Within r²SCAN+rVV10, (001)-oriented polar orthorhombic Hf0.5Zr0.5O2 (space group Pca2_1) between short-circuited tantalum-terminated TaN(111) electrodes (N = 8 cation planes, ordered alloy, strained rock-salt TaN fitted to the film, atomically sharp single-domain model, polarization referenced to cubic fluorite, 1/2 O removed for every outermost cation at the top interface, polarization directed away from the top interface) (remark: not checked against measurements; an electrode reconstructed) is found to have an out-of-plane zero-field polarization of the structure at the film center, relative to cubic fluorite of 59.0 μC/cm², an electric displacement field at the center of the film of 60.4 μC/cm² and an out-of-plane lattice strain in the center of the film relative to bulk under the same in-plane strain of -0.3 %.
An O atom (bonded to 2 Ga and 1 Zn; 2.49 Å from the defect) at an O vacancy holding two H (charge 0; as two H on metals; the missing O was bonded to 3 Ga; nearest metals Ga at 1.7 Å, Ga at 1.9 Å, Ga at 2.3 Å, Ga at 3.3 Å and Ga at 3.4 Å) in amorphous GaZnO_x (Ga/Zn = 5/1) was studied in r²SCAN (remark: such values missed their lab check; a learned potential made the glass), where its electric quadrupole coupling constant C_Q of the O-17 nucleus equals 6.06 MHz and its quadrupolar asymmetry parameter η_Q equals 0.56.
gaseous Te(CF3)Cl (name: chloro(trifluoromethyl)tellurium) was studied in binary-encounter-Bethe (BEB) theory on G0W0 levels//ωB97X-D3(BJ) (remark: not checked against measurements), where its energy of the electron-impact ionisation cross-section maximum equals 81 eV.
The reaction O-H* + AlMe3 → O-AlMe2* + CH4 (first ligand exchange) on α-cristobalite SiO2(101) with 2.4 OTMS and 2.4 OH per nm² (simulation box cross-sectional area: 1.63 nm2) was studied in transition-state theory on HSE06-D3(BJ)//r²SCAN+rVV10 with a ωB97M-V cluster correction (remark: r2SCAN+rVV10 missed its lab check on barriers), where its log10 of the gas-surface reaction rate per available site (s⁻¹) at a reactant partial pressure of 1 Torr and 100 °C equals 3.1, its log10 of the gas-surface reaction rate per available site (s⁻¹) at a reactant partial pressure of 1 Torr and 200 °C equals 2.2, its log10 of the gas-surface reaction rate per available site (s⁻¹) at a reactant partial pressure of 1 Torr and 300 °C equals 1.6, its log10 of the gas-surface reaction rate per available site (s⁻¹) at a reactant partial pressure of 1 Torr and 400 °C equals 1.1, its log10 surface reaction rate constant (s⁻¹, from the adsorbed state, 100 °C) equals 4.1 and its log10 surface reaction rate constant (s⁻¹, from the adsorbed state, 200 °C) equals 5.6.
Within r²SCAN on HSE06 geometries, a gallium dopant on a zirconium site next to a missing oxygen atom (Ga_Zr–v_O) in monoclinic zirconia (charge 0, spin 1/2, on the O site with 3 Zr at a mean 2.09 Å, about C1 symmetry, nucleus: O with 4 Zr at 2.11 to 2.28 Å, 4.97 Å from the atom with the most spin) (remark: this charge is never the stable one) is found to have an electric quadrupole interaction constant eQV_zz/h of O-17 of -0.72 MHz and a Voronoi atomic spin population ρ of 0.008 electrons.
Hf adatom on free-standing 1H-WSe2 monolayer with a WSe_3 vacancy cut from the upper face, one W removed with three of its Se neighbours (adsorbed from above, 77-atom sheet supercell) was studied in HSE06+rVV10 on r²SCAN+rVV10 geometries, where its highest occupied level relative to vacuum on the atom side equals -5.62 eV and its energy of the lowest unoccupied state referenced to the atom-side vacuum level equals -5.14 eV.
Interstitial N in 3C-SiC in F-43m (net spin 0 μB at charge +1 and 1 μB at charge 0) was studied in DD-r²SCAN (remark: the spin is unsure; a lower electronic state was found), where its mass-weighted lattice relaxation ΔQ between the +1 and 0 charge states equals 0.72 amu^½ Å and its peak atomic displacement for the +1/0 charge-state pair equals 0.07 Å.
Within HSE06+rVV10 on r²SCAN+rVV10 geometries, single Y atom on freestanding 1H-phase MoSe2 monolayer with both Se atoms removed from each of two neighbouring columns (adatom binding site, substrate supercell of 77 atoms) is found to have a highest occupied level relative to vacuum on the atom side of -5.03 eV and an energy of the lowest unoccupied state referenced to the atom-side vacuum level of -3.92 eV.
a bilayer of GaSe-type Ga2SSe (Se-Ga-Ga-S from the bottom) on ZrS2 sliding from AbC AbbA to AbC BccB stacking (stacking listed bottom to top, anions in uppercase, layers strained to a common in-plane lattice constant) was studied in LDA (remark: not checked against measurements), where its a equals 3.614 Å, its change in the potential step ΔV = V(vacuum above) − V(vacuum below) equals -50.9 mV, its switchable P_2D (half the absolute change in vertical dipole per area) equals 0.226 pC/m, its sliding barrier out of AbC AbbA stacking equals 27.10 meV per unit cell, its ΔE_slide/A out of AbC AbbA stacking equals 2.396 meV Å⁻² and its activation energy for interlayer sliding from AbC BccB stacking equals 4.16 meV per unit cell.
Within LDA, Pca21 Y:HfO2 (6.25% Y on the cation sublattice, 1.56% compensating V_O on the O sublattice, dopants filling adjacent (001) cation planes in sequence) (Hf30Y2O63 cell at zero stress, coherent polarization reversal via the tetragonal structure) (remark: not checked against measurements) is found to have a polarisation switching barrier of 64.0 meV per formula unit and an energy difference between the reversed and initial states at fixed dopant positions of 17.4 meV per formula unit.
Ta at the Σ9 (221)[1-10] symmetric tilt boundary in face-centred cubic Rh (taking the place of rhodium atoms, 4.62 solute atoms per square nanometre) was studied in PBEsol + Landauer transport (remark: the same calculation in r2SCAN missed its lab check on pure metals' clean boundaries; may not be converged), where its increase in resistance-area product over the clean boundary equals 0.231 fΩ m², its specific resistance equals 0.638 fΩ m², its mean probability of electron backscattering at the interface equals 58.9 % and its Landauer conductance per unit area equals 0.9229 ×10¹⁵ S/m².
A free-standing [110] nanowire (d = 0.8 nm) of cubic hafnium nitride in No. 225 (longitudinal transport at 300 K, one 14-atom Hf7N7 unit per period) was studied in PBEsol on rescaled r²SCAN geometries (remark: not checked against measurements), where its conductance in the ballistic limit (Fermi energy shifted by -0.2 eV) equals 2.17 G₀, its conductance in the ballistic limit (Fermi energy shifted by -0.1 eV) equals 2.81 G₀, its conductance in the ballistic limit (Fermi energy shifted by +0.1 eV) equals 4.32 G₀ and its conductance in the ballistic limit (Fermi energy shifted by +0.2 eV) equals 4.58 G₀.
An O atom (bonded to 1 Ga and 2 Zn; 2.90 Å from the defect) at interstitial H (charge +1; as a hydroxyl; nearest metals Zn at 2.2 Å, Ga at 2.5 Å, Zn at 2.5 Å, Zn at 2.9 Å and Ga at 3.0 Å) in amorphous GaZnO_x (Ga/Zn = 1/2) was studied in r²SCAN (remark: not checked against measurements; a learned potential made the glass; without the cell's charged background, about 0.2 eV higher per unit of positive charge; with the core hole its sign may differ), where its initial-state O 1s binding energy relative to the average for oxygen in the defect-free film equals -0.19 eV and its O 1s binding energy shift without final-state effects, relative to the same atom in the absence of the defect equals 0.09 eV.
Al(CH3)ClF* → AlClF* + CH3* on aluminum-terminated D0₂₃-phase ZrAl3(110) was studied in rev-vdW-DF2, where its Al-C bond length in the transition state (breaking bond) equals 2.47 Å, its ν_imag of the transition state (magnitude, slab frozen) equals 66 1/cm, its Bader charge on the adsorbate in the transition state (net) equals -1.30 e and its ΔE_ZPE‡ for the forward reaction equals -0.01 eV.
Within rev-vdW-DF2, an ordered monolayer of the thiol C10H5F17S (R-SH → RS* + H*, R = 1H,1H,2H,2H-perfluorodecyl, H* on a surface anion) on pristine (110) surface of rutile SnO2 (molecular coverage 1.86 nm⁻², 2 per periodic cell) (remark: sensitive to the slab's thickness) is found to have a number of gauche defects in the tails of 0 per cell, an avg. no. of bonds to substrate of 1 per molecule and a mean S_ads–Sn_surf bond length of 2.51 Å.
Mo-site Rh at an edge dislocation with b ∥ ⟨100⟩ in cubic molybdenum in No. 229 (⟨100⟩(011) slip system, dislocation line along ⟨011⟩, one defect every 8.9 Å along the dislocation) was studied in RPBE on PBEsol geometries (remark: the same calculation in r2SCAN missed its lab check in other metals), where its dislocation binding energy E_b (E_b > 0 means attraction) equals 1.33 eV.